rev-vdW-DF2 gives Hf4ZrTi3S16 (P-3m1) a calculated energy band gap of 0.22 eV.
GGA-PBEsol predicts that AuBe (P213) (remark: doubtful: the average over energy may be far from the value at the Fermi level itself, and can even change the other way) has a density of states N(E) averaged over approximately EF ± 0.4 eV of 0.209 states/eV per atom.